Compound, Space group, System, Method, Remark, Substitution energy [eV]
ordered Ga0.875Al0.125P0.75As0.25, Cmm2, "Si substitutional on As, 1-in-4 replacement", SevenNet-l3i5+D3(BJ) (machine-learned potential), -, 1.1
Mo3Se8Ti, Pmm2, "P substitutional on Se (site 3 of 4), 1-in-16 replacement", rMS-RPBEl, doubtful: it includes the strain energy of another functional's geometry, 1.3
PtS6Ta2, C2/m, "As substitutional on S (site 1 of 3), 1-in-18 replacement", HSE06+D3(BJ), doubtful: it includes the strain energy of another functional's geometry, 2.0
AlIrTh, P31m, "Ru substitutional on Ir (next to 3 Al and 6 Th), 1-in-9 replacement", r²SCAN, -, 1.0
La2PdZn, P2_1/m, "Mg substitutional on Zn, 1-in-8 replacement", GGA-PBEsol, -, 0.7
NbO8V2W, Cm, "N substitutional on O (site 4 of 8), 1-in-24 replacement", r2SCAN+rVV10, doubtful: it includes the strain energy of another functional's geometry, 2.8
Ag2GaS4Sc, I-4, "Pb substitutional on Ga, 1-in-5 replacement", GGA-PBEsol, -, 1.7
Ag2InMg2, P4/mbm, "Sn substitutional on In, 1-in-6 replacement", LDA, doubtful: it includes the strain energy of another functional's geometry, 0.2
AlB2-type B2Nb, -, "In substitutional on Nb, 1-in-8 replacement", GGA-PBEsol, -, 5.7
C2N5Zr7, P-1, "O substitutional on N (site 1 of 3), 1-in-10 replacement", SevenNet-0 (machine-learned potential), -, -1.7
LaCO, C2/m, "P substituting for C, 1 in 8", r²SCAN, -, 1.3
CMoN2Nb2, P3m1, "Hf substitutional on Nb (next to 3 C and 3 N), 1-in-8 replacement", r2SCAN+rVV10+SOC, -, 0.0
BrLuS, Pmmn, "P substitutional on S, 1-in-8 replacement", vdW-DF-C09, doubtful: it includes the strain energy of another functional's geometry, 3.5
As3BGaIn, Imm2, "Sn substitutional on In, 1-in-5 replacement", mBEEF, doubtful: it includes the strain energy of another functional's geometry, 1.1
Al4AsGa2Sb5, P3m1, "Pb substitutional on Al (site 2 of 4), 1-in-16 replacement", r²SCAN, -, 1.5
I, C2, "Se on a lattice site (site 3 of 4), 1-in-24 replacement", LDA, doubtful: it includes the strain energy of another functional's geometry, 1.0
Mo3Si4Ti2, P2_1/c, "As substitutional on Si (next to 4 Mo, 1 Si and 4 Ti), 1-in-16 replacement", GGA-PBEsol, -, 0.6
SrCaH2B5O10Cl, P1, "Al substituting for B (site 5 of 5), 1 in 10", r²SCAN, -, -0.2
ordered Hf0.5Zr0.5NbN2, P-1, "S substitutional on N (next to 1 Hf, 3 Nb and 2 Zr), 1-in-16 replacement", GGA-PBEsol, doubtful: the cell isn't fully relaxed, 2.1
Au3BiIn3Sb2, P3m1, "Hg substitutional on Au (next to 4 In and 4 Sb), 1-in-12 replacement", HSE, doubtful, 0.8
NbS, P-3m1, "I substitutional on S, 1-in-18 replacement", r²SCAN, -, 3.6
Ga4HgSb4Se, Cm, "Sn substitutional on Sb (site 4 of 4), 1-in-12 replacement", GGA-PBEsol, -, 0.6
gamma-CMo, P-6m2, "Rh substitutional on Mo, 1-in-18 replacement", GGA-PBEsol, -, 1.8
AsGa6P4Sb, Pm, "S substitutional on As, 1-in-4 replacement", PET-OMat-S (machine-learned potential), -, -0.4
HfTi2NbN4, P4mm, "B substituting for N (next to 1 Hf, 4 Nb and 1 Ti), 1 in 16", r²SCAN, doubtful, 1.2
Fe2PdRh, P4/mmm, "In substitutional on Pd, 1-in-8 replacement", GGA-PBEsol, -, 0.3
NbW7, P4/mmm, "Mo substitutional on W (site 4 of 4), 1-in-28 replacement", rev-vdW-DF2, doubtful: it includes the strain energy of another functional's geometry, 0.0
CaCu2P2, I4/mmm, "As substitutional on P, 1-in-18 replacement", r²SCAN, -, 0.2
PtRh2, P-3m1, "Ag substitutional on Pt, 1-in-9 replacement", r²SCAN, -, 0.8
ZnAl2O4 spinel, Fd-3m, "Pt substituting for Zn, 1 in 4", GGA-PBEsol, -, 6.3
Ba2Bi3Pd4Sr, C222, "Cd substitutional on Bi (5-fold site), 1-in-9 replacement", rev-vdW-DF2, doubtful: it includes the strain energy of another functional's geometry, 0.5
Al6P2As3Sb, Pm, "S substituting for P (site 2 of 2), 1 in 8", PET-OMAD-S+D3(BJ) (machine-learned potential), -, -0.8